DFT results

## one additional Cl atom incorporated in an amorphous Ir₄₅Ta₅₅ matrix, one supercell, lowest-energy site, Ta at 2.41, 2.43, 2.44, 2.55 and 2.67 Å
r2SCAN meta-GGA results
remark: a most stable site has a host atom moved to another place, and a lower one may have been missed; a learned potential made the glass
lowest of the three local vibrational mode (LVM) frequencies of Cl in the frozen host: 223 cm-1
frequency of the second-lowest of the three chlorine vibrational modes with the host held fixed: 293 cm-1
highest of the three normal-mode frequencies of chlorine in a rigid host: 360 cm-1

## subsurface Cl_i at the N-terminated ε-TaN(10-11) surface, areal chlorine concentration 1.2 nm⁻², lowest-energy configuration with the atom 2.15–4.3 Å below the surface
rev-vdW-DF2 results
remark: metastable, as a structure with a displaced host atom lies lower
smallest of the three chlorine vibration frequencies in the rigid-lattice approximation: 493 cm-1
vibrational wavenumber of Cl in the frozen host (intermediate mode of three): 502 cm-1
highest of the three Cl normal-mode frequencies in a rigid host: 513 cm-1

## transition state for Cl diffusion into Ni/Si-terminated NiSi(111), axes b < a < c, 1.3 Cl atoms/nm², between its most stable site on the surface and that 2.15 to 4.3 Å deep
rev-vdW-DF2 results
remark: a whole plane shifted sideways, so it may depend on the slab's size; rough, as the saddle is mainly a motion of other atoms; the saddle leads to a state with a displaced host atom
lower transverse-mode frequency of chlorine in the rigid-lattice approximation: 223 cm-1
ν_⊥(Cl) (higher of two modes perpendicular to the path, fixed host): 327 cm-1